Calculated properties

| Formula | Symmetry | Method | Result |
|---|---|---|---|
| AlPd2SbTi2 | I-42d | DFT-r2SCAN | average atomic basin volume of titanium from Bader analysis 11.4 Å3; average atomic basin volume of palladium from Bader analysis 26.6 Å3; average atomic basin volume of aluminum from Bader analysis 10.2 Å3; average atomic basin volume of antimony from Bader analysis 25.7 Å3 |
| CsBF4 (caesium tetrafluoroborate) | Pnma | DFT-r2SCAN | bulk modulus 16 GPa |
| Au2LaSn | P63/mmc | DFT-r2SCAN | ε2^inter(3 eV) 13; ε2^inter(5 eV) 6.9 |
| PSb2Sc6 | P-62m | DFT-r2SCAN | number of 3d electrons per scandium atom in filled states 2.0; mean energy of the filled scandium 3d states measured from the Fermi level -1.54 eV; number of 5s electrons per antimony atom in filled states 1.5; mean energy of the filled antimony 5s states measured from the Fermi level -10.05 eV; number of 5p electrons per antimony atom in filled states 4.0; mean energy of the filled antimony 5p states measured from the Fermi level -3.33 eV |
| NpO5Sr2 | C2/c | r2SCAN+U | V/N 16.1 Å³ per atom |
| C26H20FeN10O4S2 | P-1 | r2SCAN+rVV10 | me* 15.00 m_e |
| cubic potassium hexafluoroantimonate | - | DFT-r2SCAN | magnitude of the Sb quadrupole coupling constant 11.4 MHz; highest zero-field quadrupole resonance frequency of the Sb nuclei 3.43 MHz; main component Vzz of the EFG tensor at F 15.4 ×10²¹ V/m²; F-site field-gradient asymmetry parameter 0.04 |
| BaO14P4Rh2 | P-1 | DFT-r2SCAN | ∂Eg/∂p 41.7 meV/GPa; calculated band gap volume deformation potential -2.59 eV; calculated logarithmic volume derivative of the minimum direct bandgap -2.89 eV; bulk modulus −V(∂P/∂V) 62.1 GPa |
| LaSbO3 | P21/m | r2SCAN with spin–orbit coupling | spin-orbit-induced spin splitting in the valence band 0.00 meV; spin-splitting coefficient αVB 0.00 eV Å; CB spin splitting 0.00 meV; spin-splitting strength α in the conduction band 0.00 eV Å |
| B2Ir5Sc2Ta | P4/mbm | DFT-r2SCAN | average atomic basin volume of scandium from Bader analysis 9.5 Å3; average atomic basin volume of tantalum from Bader analysis 12.2 Å3; average atomic basin volume of iridium from Bader analysis 18.9 Å3; average atomic basin volume of boron from Bader analysis 7.2 Å3 |
| CaIn6Rh | P4/mmm | DFT-r2SCAN | In–In nearest-neighbor distance 2.74 Å; nearest-neighbour Rh–In distance 2.74 Å; nearest-neighbour Ca–In distance 3.50 Å |
| Sr2PdCuGa4 | Amm2 | DFT-r2SCAN | bare plasma frequency ωpl 4.38 eV; vF,rms 6.17 ×10⁵ m/s; electrical resistivity times electron MFP 16.9 ×10⁻¹⁶ Ω m²; min. plasma freq. 3.71 eV; largest principal plasma frequency 4.93 eV; ρλ along the most favorable axis 14.0 ×10⁻¹⁶ Ω m² |